Calculated properties

A substitutional Ge impurity at the C site (Ge_C) (next to 3 Nb and 3 V) in C3Nb4TaV (space group P3m1, no. 156) (1-in-12 replacement) was studied in GGA-PBEsol, where its density of states within about 0.4 eV of the Fermi level equals 0.601 states/eV per atom.

Within r²SCAN, a neutral vacancy on the Hf sublattice (V_Hf) (4-fold site) in Hf5Sb3 (space group Fmmm, no. 69) (32-site supercell) is found to have a density of states within about 0.4 eV of the Fermi level of 0.506 states/eV per atom.

Within HSE, AgBr3Cl3Cs2Pb (space group Fmm2, no. 42) is found to have a density of states within about 0.4 eV of the Fermi level of 0.131 states/eV per atom.

A neutral vacancy on the Ti sublattice (V_Ti) (site 4 of 4) in Al11NbTi4 (space group P4mm, no. 99) (64-site supercell) was studied in vdW-DF, where its density of states within about 0.4 eV of the Fermi level equals 0.417 states/eV per atom.

Within r²SCAN, B2 AlRu is found to have a density of states within about 0.4 eV of the Fermi level of 0.729 states/eV per atom.

BaSrZnAl (space group R3m) was studied in GGA-PBEsol, where its density of states within about 0.4 eV of the Fermi level equals 0.990 states/eV per atom.

Within GGA-PBEsol, famatinite Cu3S4Sb is found to have a density of states within about 0.4 eV of the Fermi level of 0.339 states/eV per atom.

CGe3Si6 (space group Imm2, no. 44) was studied in r2SCAN+D3(BJ)-ATM, where its density of states within about 0.4 eV of the Fermi level equals 0.051 states/eV per atom.

Within vdW-DF2, a substitutional W impurity at the Pt site (W_Pt) in A15 PtV3 (1-in-8 replacement) is found to have a density of states within about 0.4 eV of the Fermi level of 1.265 states/eV per atom.

Within BLYP, Cu7Zn (space group Fm-3m, no. 225) is found to have a density of states within about 0.4 eV of the Fermi level of 0.281 states/eV per atom.

Ni8ScTi3 (space group R3m, no. 160) was studied in SOGGA, where its density of states within about 0.4 eV of the Fermi level equals 1.170 states/eV per atom.

La8Sn5P (space group I-4) was studied in optB88-vdW, where its density of states within about 0.4 eV of the Fermi level equals 0.764 states/eV per atom.

Within BEEF-vdW, a substitutional Bi impurity at the vanadium site (Bi_V) (site 2 of 2) in ordered MoVS1.5Se2.5 (space group Pm, no. 6) (1-in-4 replacement) is found to have a density of states within about 0.4 eV of the Fermi level of 0.499 states/eV per atom, a spin polarisation near the Fermi level of 3.71 % and a largest spin moment on one atom of 0.774 μB.

Within r2SCAN+SOC, Lu substituting for Y in Mg3Y3CuZnAl (space group P-6) (1 in 9) is found to have a density of states within about 0.4 eV of the Fermi level of 0.684 states/eV per atom.

Within WC, Mg9La16Y2 (space group Cm) (far pair) is found to have a density of states within about 0.4 eV of the Fermi level of 1.233 states/eV per atom.

Within HISS, PbO2 (space group Pnma) (remark: doubtful: the average over energy may be far from the value at the Fermi level itself, and can even change the other way) is found to have a density of states within about 0.4 eV of the Fermi level of 0.014 states/eV per atom.

A substitutional Rh impurity at the Ir site (Rh_Ir) in IrNiSr2 (space group R3m, no. 160) (1-in-7 replacement) was studied in HSE, where its density of states within about 0.4 eV of the Fermi level equals 0.566 states/eV per atom.

Within r2SCAN+rVV10, a substitutional Cd impurity at the Al site (Cd_Al) (next to 6 Al and 6 W) in AlC3Ti2W2 (space group P-6m2, no. 187) (25% Cd substitution) is found to have a density of states within about 0.4 eV of the Fermi level of 0.448 states/eV per atom.

Within MS-B86bl, a neutral Ir-on-Pt antisite defect (Ir_Pt) in Ir7Pt (space group Fm-3m, no. 225) (32-site supercell) is found to have a density of states within about 0.4 eV of the Fermi level of 0.990 states/eV per atom.

A substitutional In impurity at the Al site (In_Al) in Al3Au7 (space group P6_3mc, no. 186) (1-in-12 replacement) was studied in DFT-LDA, where its density of states within about 0.4 eV of the Fermi level equals 0.281 states/eV per atom.

TiAs2-type HfSb2 was studied in SG4, where its density of states within about 0.4 eV of the Fermi level equals 0.308 states/eV per atom.

Within optB86b-vdW, a substitutional Fe impurity at the Pd site (Fe_Pd) (site 1 of 3) in CuPd3Se6 (space group R3, no. 146) (1-in-12 replacement) is found to have a density of states within about 0.4 eV of the Fermi level of 0.503 states/eV per atom.

Pd substituting for Ni (site 9 of 9) in Mn2Fe2Co3Ni9 (space group Pmm2) (11.1% Pd) was studied in HSE, where its density of states within about 0.4 eV of the Fermi level equals 0.319 states/eV per atom, its spin polarisation near the Fermi level equals -25.83 %, its net spin moment of the cell equals 25.55 μB and its largest spin moment on one atom equals 3.868 μB.

Within LAK, a substitutional Mg impurity at the Li site (Mg_Li) in CaLiSi2 (space group Pnma, no. 62) (25% Mg substitution) is found to have a density of states within about 0.4 eV of the Fermi level of 0.224 states/eV per atom.

1T-TaS2 (space group P-3m1) was studied in MS-B86bl, where its density of states within about 0.4 eV of the Fermi level equals 0.455 states/eV per atom.

Within DFT-LDA, a neutral Y vacancy (next to 2 Cu and 5 Pd) in Y4Pd3Cu (space group Pmm2) (32-atom cell) is found to have a density of states within about 0.4 eV of the Fermi level of 0.700 states/eV per atom.

Co8MoNbW2 (space group P-4m2, no. 115) was studied in r2SCAN+rVV10, where its density of states within about 0.4 eV of the Fermi level equals 1.037 states/eV per atom, its spin polarisation near the Fermi level equals -23.09 % and its largest spin moment on one atom equals 1.889 μB.

A substitutional Mo impurity at the Ir site (Mo_Ir) in A15 Cr3Ir (1-in-8 replacement) was studied in HSE, where its density of states within about 0.4 eV of the Fermi level equals 0.879 states/eV per atom.

Within GGA-PBEsol, HfMnPd6 (space group P4/mmm, no. 123) is found to have a density of states within about 0.4 eV of the Fermi level of 0.704 states/eV per atom, a spin polarisation near the Fermi level of 15.12 % and a largest spin moment on one atom of 3.936 μB.

A substitutional Sn impurity at the Al site (Sn_Al) in AlRh4 (space group I4/m, no. 87) (16.7% Sn substitution) was studied in optPBE-vdW, where its density of states within about 0.4 eV of the Fermi level equals 0.999 states/eV per atom.

ordered Ba0.5Sr0.5PtPb3 (space group Amm2, no. 38) was studied in HSE, where its density of states within about 0.4 eV of the Fermi level equals 0.344 states/eV per atom.

A substitutional Pb impurity at the Ge site (Pb_Ge) (site 2 of 2) in GeY2 (space group P31m, no. 157) (1-in-9 replacement) was studied in MS-PBEl, where its density of states within about 0.4 eV of the Fermi level equals 1.169 states/eV per atom.